an extra Cu atom in amorphous GeSe2, mean over cells' lowest sites by DD-PBE0 on r2SCAN geometries (remark: not checked against measurements; a learned potential made the glass; the guest binds to a flaw of the glass in some cells; a charge between them is left out, as it didn't stay on the guest) => (+1/-1) level relative to the valence band maximum 1.00 eV